Calculated properties

Compound  System  Theory  Remark  Isotropic ¹¹B hyperfine coupling a [MHz]  Axial ¹¹B hyperfine coupling b (A∥ = a + 2b) [MHz]
h-boron nitride  H–N defect pair (H_i–N_B), at the measured lattice, charge 0, spin 1/2, about Cs symmetry, nucleus: B with 3 N at 1.45 to 1.48 Å, 2.51 Å from the atom with the most spin, mean of 2 alike  HSE06 hybrid DFT  in a test radical the isotropic part was over 25% off the all-electron value  9.18  2.61